hybrid DFT (HSE06) predicts that Ru2Co intermetallic (P-3m1) has a theoretical E_gap of 0.00 eV.